First-principles data

Calculations on carbon dioxide (CO₂) (space group #136) (started as P42/mnm) with PBEsol+D3(BJ) (remark: doubtful: it includes the strain energy of another functional's geometry) yield a ΔE relative to Pa3̄ of 5.00 meV atom⁻¹.